compound & symmetry & system & functional & remark & result \\
\hline
initial complex formed between In(CH3O)Cl2 and CH3OH in the gas phase before protolytic cleavage to In(CH3O)2Cl and HCl & - & singlet state & r²SCAN-D4//ωB97X-D3(BJ) & not checked against measurements & H(298 K) − ΣH(free reactants, 298 K) -84.2 kJ mol⁻¹ \\
perovskite CaTiO3 with 1 In and 1 Ta both substituting for Ti per 8 formula units & - & lowest-energy configuration found, zero stress, space group P1, pseudocubic axes with a ≤ b ≤ c & DFT-LDA & not checked against measurements & lattice parameter along the a axis 3.795 Å; b-axis length 3.812 Å; length of lattice vector c 3.819 Å; cell volume divided by the number of formula units 55.23 Å³; mean bridging-anion bond angle between neighbouring octahedra 150.6 degrees; largest deviation of α, β or γ from 90° 1.6 degrees \\
m-zirconium(IV) oxide & - & (Sr_Zr–Ta_Zr) defect complex, charge 0, spin 1/2, about C1 symmetry, nucleus: Zr with 7 O at 2.04 to 2.31 Å, 3.91 Å from the atom with the most spin & DD-PBE0 on HSE06 geometries & this charge is never the stable one; the isotropic part is numerically unsure by about 3 MHz; the isotropic part lacks core polarization & isotropic hyperfine parameter a for zirconium-91 -7.40 MHz \\
zinc-blende SiGe & F-43m & Ag_Si, ordered compound, not a random alloy, M_tot(q = -1) = 2 μB, M_tot(q = -2) = 1 μB & HSE06 + one-dimensional multiphonon theory & the spin is unsure; from an extrapolated curve; such values missed their lab check badly, and real capture can be far faster & electron-capture cross section of the -1 charge state at room temperature, direct multiphonon process 2.5e-18 cm²; electron-capture cross section of the -1 charge state at 150 K, direct multiphonon process 5.8e-19 cm²; electron-capture cross section of the -1 charge state at 450 K, direct multiphonon process 4.3e-18 cm²; nonradiative electron capture coefficient at room temperature, direct multiphonon emission, for a center initially in charge state -1 5.1e-11 cm³/s; apparent activation energy for thermally activated electron capture, from σ_n(T) near 300 K, capture at charge -1 0.04 eV \\